Task: estimate the transition-state theory on r²SCAN+rVV10 result for the reaction Si-H + NH3 → Si-NH2 + H2 of one molecule with one Si-H bond in a-SiCN:H with 39 at.% H (modeled as Si36N22C28H54) (cleavage of one typical 1.49 Å bond between the attacked Si (bonded to 1 H, 3 C) and H (bonded to 1 Si)) (remark: not checked against measurements; the glass is a bond-switching model; no tunnelling or back reaction).
Answer: common logarithm of the preexponential factor A in s⁻¹ (T = 900 °C, zero-point contribution included) 13.1

Task: estimate the transition-state theory on r²SCAN+rVV10 result for the reaction Si-O + H2S → Si-SH + H-O of one molecule with one Si-O bond in organosilicate glass (SiCOH) with two methyl groups to three Si (modelled as Si27C18O45H54) (at one 1.62 Å bond picked as typical, with the attacked Si bonded to 3 O and 1 C, and the leaving O to 2 Si at an angle of 150° to the bond) (remark: not checked against measurements; the glass is a bond-switching model; rough, as the saddle's unstable mode wasn't resolved; no tunnelling or back reaction).
Answer: common logarithm of the preexponential factor A in s⁻¹ (T = 25 °C, zero-point contribution included) 10.9, log10 of the rate constant in s⁻¹ from the pre-reaction complex at 400 °C -5.2, log10 of the reaction rate per bond in s⁻¹ at 400 °C, in equilibrium with the gas at 1 bar -10.3, common logarithm of the preexponential factor A in s⁻¹ (T = 400 °C, zero-point contribution included) 11.3, log10 of the rate constant in s⁻¹ from the pre-reaction complex at 900 °C 1.9 and log10 of the reaction rate per bond in s⁻¹ at 900 °C, in equilibrium with the gas at 1 bar -3.8

Q: What does transition-state theory on r²SCAN+rVV10 give for the reaction Si-F + HCl → Si-Cl + HF of one molecule with one Si-F bond in fluorine-doped silicate glass (SiOF) with 7 at% F (Si36F8O68 supercell) (local geometry of one 1.58 Å bond selected for an energetically low transition state: target Si 1.58 Å from its F and 1.60, 1.61 and 1.61 Å from its three O, outgoing F linked to 1 Si) (remark: not checked against measurements; the glass is a bond-switching model; no tunnelling or back reaction)?
A: The common logarithm of the preexponential factor A in s⁻¹ (T = 900 °C, zero-point contribution included) is 12.2.